crystal  space group  functional  result
orthorhombic intermetallic BaSrPd2Tl4  #38  r2SCAN  reflectance at 450 nm 54 %; reflectance at 550 nm 55 %; reflectance at 633 nm 53 %; reflectance at 650 nm 53 %
triclinic KAg2CuCl6 (potassium silver copper chloride)  #1  r2SCAN+U+rVV10  3p-projected electron count per Cl site in the occupied bands 5.6; centroid of the occupied Cl 3p PDOS (EF = 0) -2.74 eV
monoclinic Co2Sb3Te  #6  r2SCAN  ⟨ε2^inter⟩ (800–2500 nm) 14
monoclinic AgCoTeO6  #9  r2SCAN+U  abs(m_spin) on Ag (SOC) 0.42 μ_B; abs(m_spin) on Co (SOC) 0.90 μ_B
tetragonal La3In4Ge (lanthanum indium germanide)  #140  r2SCAN  imaginary part of the interband dielectric function at 3 eV 10; imaginary part of the interband dielectric function at 5 eV 9.3
tetragonal intermetallic Nb2NiOsSn2  #122  r2SCAN  energy spacing of the two uppermost valence bands 0.45 eV
orthorhombic intermetallic Ti6Mn5In  #71  r2SCAN  ρ × λ (worst axis) 15.6 ×10⁻¹⁶ Ω m²; transport spin polarisation 57 %
tetragonal YCoRh2C (yttrium cobalt rhodium carbide)  #123  r2SCAN  imaginary part of the interband dielectric function at 0.5 eV 44; imaginary part of the interband dielectric function at 0.75 eV 36; imaginary part of the interband dielectric function at 1 eV 34; imaginary part of the interband dielectric function at 1.25 eV 25; imaginary part of the interband dielectric function at 1.5 eV 20; imaginary part of the interband dielectric function at 2 eV 21
tetragonal intermetallic Ti4Nb4Sn3  #139  r2SCAN  net magnetic moment μ 0.00 Bohr magnetons per atom
monoclinic intermetallic Y2AuGa  #11  r2SCAN  Fermi-level DOS projected onto Y 4d orbitals (per eV per Y atom) 0.47; Fermi-level DOS projected onto Au 5d orbitals (per eV per Au atom) 0.051; Fermi-level DOS projected onto Ga 4s orbitals (per eV per Ga atom) 0.012; Fermi-level DOS projected onto Ga 4p orbitals (per eV per Ga atom) 0.28
cubic intermetallic Nb6RhIr  #200  r2SCAN  plasma energy 3.93 eV; root mean square (RMS) electron velocity on the Fermi surface 4.35 ×10⁵ m/s; resistivity–mean free path product (ρλ) 14.9 ×10⁻¹⁶ Ω m²
Rb2Li2PdO4  C2/m  r2SCAN  hole effective mass at 17° from the a axis 3.1 mₑ; hole eff. mass (17° from ab-plane normal) 8.0 mₑ; b-axis hole mass mh,b 12 mₑ
Cu3Au3Zn  P63/m  r2SCAN  L* (CIELAB colour) 88; CIELAB red-green coordinate a* 1; b* (CIELAB color) 9; CIELAB chroma C* 9
Ca3V5O12  C2/c  r2SCAN+U  net magnetic moment μ 0.35 Bohr magnetons per atom
tetragonal intermetallic WPd5Ag2  #139  r2SCAN  zz component of the W electric-field-gradient tensor in its principal axis system -3.57 ×10²¹ V/m²; W-site field-gradient asymmetry parameter 0.00; zz component of the Ag electric-field-gradient tensor in its principal axis system -1.45 ×10²¹ V/m²; Ag-site field-gradient asymmetry parameter 0.00
Y6Co2Bi  Immm  r2SCAN  max. atomic-sphere spin moment ms 1.25 μ_B